Calculated properties

| crystal | space group | method | remark | result |
|---|---|---|---|---|
| Zr4CoGe | P4/mcc | r²SCAN | - | total magnetic moment per atom 0.0 μB/atom |
| Ge₃Li₂Sr₂ | Cmcm, No. 63 | r²SCAN | - | EFG tensor eigenvalue V_zz for Li 0.04 ×10²¹ V/m² |
| maricite-type AgMnO₄V | - | r2SCAN+U | - | shear elastic modulus 35.0 GPa; tensile modulus 94.5 GPa; Poisson's ratio 0.35; crystallographic density D_x 5.26 g/cm^3; K 103 GPa; universal elastic anisotropy index 0.16 |
| AuLa₆Pd | I4/mmm, No. 139 | r²SCAN | - | L* (CIELAB colour) 87; color coordinate a* 1; b* value 4; chroma C* 4 |
| Zr3Rh2Pd | Cmmm | r²SCAN | - | PDOS(E_F) of zirconium 4d orbitals per eV per atom of Zr 1.10; PDOS(E_F) of rhodium 4d orbitals per eV per atom of Rh 0.63; PDOS(E_F) of palladium 4d orbitals per eV per atom of Pd 0.38 |
| Ba₂La₂Se₅ | Cmce, No. 64 | r2SCAN+rVV10 | - | electron effective mass m_n* (density of states) 1.2 m_0; CB effective density of states at 300 K 3.4e+19 cm^-3; energy separation between the two lowest conduction bands 0.57 eV; m_h* 0.96 m_0; m*_DOS,h 1.9 m_0; 300 K effective density of valence-band states N_V 6.4e+19 cm^-3 |
| As₂CuMg₂O₈ | P1̄, No. 2 | r²SCAN | - | electron effective mass m_n* (density of states) 17 m_0; CB effective density of states at 300 K 1.8e+21 cm^-3; energy offset of the next same-spin conduction band 2.08 eV; m_h* 15 m_0; m*_DOS,h 14 m_0; 300 K effective density of valence-band states N_V 1.3e+21 cm^-3 |
| In₂MgRh₄Sc | P4/mmm, No. 123 | r²SCAN | - | first-neighbor distance r(Mg–Rh) 2.74 Å; first-neighbor distance r(Rh–In) 2.74 Å; first-neighbor distance r(Sc–Rh) 2.76 Å |
| AlPt₉Y₂ | Cmmm, No. 65 | r²SCAN | - | shear elastic modulus 71.4 GPa; tensile modulus 191 GPa; Poisson's ratio 0.34; crystallographic density D_x 15.2 g/cm^3; K 195 GPa; universal elastic anisotropy index 0.47 |
| AgBa₈N₂ | C2/m, No. 12 | r2SCAN+rVV10 | metallic, and in good metals electrons carry most of the heat | B/G ratio 2.32; longitudinal sound velocity 1.80 km/s; shear-wave speed c_s 0.94 km/s; average sound velocity 1.06 km/s; Debye temp. 84 K; glass limit of κ_lat 0.15 W/m-K |
| Ca₃Co₄Ge₄ | I4̄3m, No. 217 | r²SCAN | - | volume dependence of the magnetic moment, ∂ln m/∂ln V 4.44; K 82.9 GPa |
| CoRh₅V₂ | Pbam, No. 55 | r²SCAN | - | largest sphere-integrated spin magnetic moment 1.63 Bohr magnetons; ΔE (lowest non-altermagnetic order minus lowest altermagnetic order) -24 meV per magnetic atom |